DFT results

[HSE06 + SOC] Ba3WO6 (tribarium tungstate) [P-1], holes in the valence band: Seebeck coefficient α for a doping density of 1e+18/cm³ at 600 K = 766 uV/K, Seebeck coefficient α for a doping density of 1e+19/cm³ at 600 K = 567 uV/K, Seebeck coefficient α for a doping density of 1e+20/cm³ at 600 K = 369 uV/K, Seebeck coefficient α for a doping density of 1e+21/cm³ at 600 K = 169 uV/K